SevenNet-l3i5 (machine-learned potential) gives trigonal WCuAl (P3112, trigonal) a GH of 32.66 GPa, a Hill-averaged Young's modulus of 92.72 GPa, an elastic constant C11 of 238.1 GPa, an elastic constant C12 of 156.0 GPa, an elastic constant C13 of 156.3 GPa and an elastic constant C33 of 335.7 GPa.